Interstitial P in RhSi [Pnma] (most stable site, P taken from PH3 with release of H2) was studied in RPBE on rescaled r2SCAN geometries (remark: not checked against measurements; the lowest interstitial has a host atom off its site, which may take a high barrier to reach; in the undisturbed crystal it would dissolve less, bind to vacancies more strongly and perhaps move faster), where its solution energy E_sol excluding zero-point energy equals 2.68 eV and its heat of solution with the ZPE correction calculated in r2SCAN equals 2.51 eV. Within DD-PBE0 on r2SCAN geometries, an extra Rh atom in amorphous SnO2 (charge +3, Fermi level at mid-gap, mean over cells' lowest sites) (remark: not checked against measurements; a learned potential made the glass; charge or spin leaves the guest in some cells; an electronic state is unsure; this method may prefer other sites) is found to have a solution energy (atomic Rh reference) of -7.27 eV. Within optB86b-vdW on r2SCAN geometries, the Y_Si defect in hexagonal niobium disilicide [P6_222, No. 180] (chemical potentials bounded by the elemental phases or spontaneous vacancy formation, competing compounds not considered) (remark: not checked against measurements) is found to have a solution energy of Y under Nb-rich conditions, relative to bulk Y of 1.78 eV and a solution energy of Y under Si-rich conditions, relative to bulk Y of 2.58 eV. an extra La atom in amorphous TiSi (relaxed from the largest voids, mean over sites) was studied in PBEsol on r2SCAN geometries (remark: not checked against measurements; a learned potential made the glass), where its dissolution energy relative to bulk La equals 0.90 eV. Au on Zr's site in ZrSi2 [Cmcm] (rich limits set by the pure elements or spontaneous vacancies, ignoring other compounds) was studied in r²SCAN (remark: not checked against measurements), where its solution energy of Au under Zr-rich conditions, relative to bulk Au equals 3.67 eV and its solution energy of Au under Si-rich conditions, relative to bulk Au equals 2.08 eV. The Re_Sc defect in cubic scandium trialuminide [Pm-3m, No. 221] was studied in PBEsol on r2SCAN geometries (remark: not checked against measurements), where its dissolution energy of Re with elemental bulk Re and Sc as reference states equals 2.63 eV. I trapped at a vacancy of Ni in NiAl [Pm-3m] (I next to 8 Al and 6 Ni, including the vacancy's formation, I taken from I2 gas, removed Ni referred to the pure element) was studied in PBEsol on rescaled r2SCAN geometries (remark: not checked against measurements), where its solution energy E_sol excluding zero-point energy equals 5.92 eV and its heat of solution with the ZPE correction calculated in r2SCAN equals 5.94 eV. The Ge_Ru defect in cubic ruthenium monosilicide [Pm-3m, No. 221] (chemical potentials bounded by the elemental phases or spontaneous vacancy formation, competing compounds not considered) was studied in RPBE on r2SCAN geometries (remark: not checked against measurements; may not be converged with the cell's size), where its solution energy of Ge under Ru-rich conditions, relative to bulk Ge equals 3.91 eV and its solution energy of Ge under Si-rich conditions, relative to bulk Ge equals 3.44 eV. an extra W atom in amorphous SiOₓ with x = 1.5 (charge +3, Fermi level at mid-gap, mean over cells' lowest sites) was studied in r²SCAN (remark: not checked against measurements; the glass is a bond-switching model; the glass settled further in some cells; charge or spin leaves the guest in some cells), where its dissolution energy relative to bulk W equals 9.68 eV and its solution energy (atomic W reference) equals 1.75 eV. Within optB86b-vdW on r2SCAN geometries, the Os_Ni defect in trigonal Al3Ni2 [P-3m1, No. 164] (chemical potentials bounded by the elemental phases or spontaneous vacancy formation, competing compounds not considered) (remark: not checked against measurements) is found to have a solution energy of Os under Ni-rich conditions, relative to bulk Os of 1.05 eV and a solution energy of Os under Al-rich conditions, relative to bulk Os of -0.49 eV. Within PBEsol on r2SCAN geometries, interstitial Na in TaN [P-6m2] (remark: not checked against measurements; a structure wasn't relaxed in its final electronic state) is found to have a dissolution energy of Na, referenced to bulk Na of 11.04 eV. Within RPBE on r2SCAN geometries, the Bi_N defect in cubic hafnium nitride [Fm-3m, No. 225] (chemical potentials bounded by the elemental phases or spontaneous vacancy formation, competing compounds not considered) (remark: not checked against measurements) is found to have a solution energy of Bi under Hf-rich conditions, relative to bulk Bi of 8.76 eV and a solution energy of Bi under N-rich conditions, relative to bulk Bi of 9.52 eV.